CoFeF4 (space group I4_1md, no. 109) by r2SCAN+U -> theoretical band gap 2.75 eV
RbCuZrS3 (space group P2_1/m, no. 11) by r2SCAN+rVV10 (remark: the crystal is unstable) -> energy to give off solid S 1.69 eV per S atom
Th2ScH6 (space group I4/mmm) by r2SCAN+rVV10 -> bulk modulus 94 GPa
CaZn2Sb2 (space group P-3m1, no. 164) by DFT (r2SCAN) -> formation energy -0.57 eV/atom
BaRu2O6 (space group F222, no. 22) by DFT (r2SCAN) -> largest atomic moment 0.87 μB, magnetisation 0.00 T, lead of parallel spins over the best other order -99 meV per magnetic atom
RaBaF4 (space group R-3m, no. 166) by hybrid DFT (HSE06) -> theoretical band gap 8.25 eV
YbCrSb (space group P4/nmm, no. 129) by r2SCAN+rVV10 -> formation energy -0.69 eV/atom
H3PO4 (space group R3, no. 146) by DFT (r2SCAN) -> net magnetic moment 0.00 μB/atom
CaMnSi (space group P4/nmm) by DFT (r2SCAN) -> density 3.29 g/cm³, energy above competing phases -84 meV/atom, cohesive energy 3.85 eV/atom
VReCl6 (space group Pnnm, no. 58) by PBE+U -> theoretical band gap 0.99 eV
RbMnFeS3 (space group C2/m, no. 12) by r2SCAN+rVV10 -> theoretical band gap 1.04 eV
KCdP7 (space group P321) by DFT (r2SCAN) -> formation energy -0.25 eV/atom
Cs2AgAuCl6 (space group I4/mmm, no. 139) by r2SCAN+rVV10 -> net magnetic moment 0.00 μB/atom
MoP2 (space group Cmc21) by DFT (r2SCAN) -> shear modulus 135 GPa, Young's modulus 325 GPa
Sc2CF2 (space group P2_1/m, no. 11) by r2SCAN+rVV10 -> volume 12.2 Å³/atom
Sc2O2S (space group P63/mmc) by DFT (r2SCAN) -> net magnetic moment 0.00 μB/atom